We ran r²SCAN+rVV10 on GaNiRuSc in #216 (at the lattice parameters of ScRuNiAl) and found that its density of states N(E) averaged over approximately E_F ± 0.2 eV is 0.254 states/eV per atom, its mean magnitude of the group velocity on the Fermi surface is 3.915 10⁵ m/s and its largest atomic spin magnetic moment is 0.000 μB.

When TaRhCo4 in F-43m is calculated with hybrid DFT (HSE06), the density of states N(E) averaged over approximately E_F ± 0.2 eV is 0.514 states/eV per atom, the spin polarization near the Fermi level is -41.82 % and the largest atomic spin magnetic moment is 2.083 μB.

We ran AM05 on CuGa2La in #166 and found that its density of states N(E) averaged over approximately E_F ± 0.2 eV is 0.528 states/eV per atom and its mean magnitude of the group velocity on the Fermi surface is 4.822 10⁵ m/s.

We ran DFT (PBEsol) on C40 VSi2 in P6222 (-1% biaxial strain in the (11-20) plane) and found that its density of states N(E) averaged over approximately E_F ± 0.2 eV is 0.572 states/eV per atom, its E_strained − E_unstrained is 3.845 meV atom⁻¹ and its average in-plane stress (σ_xx + σ_yy)/2 (tensile > 0) is -5.120 GPa.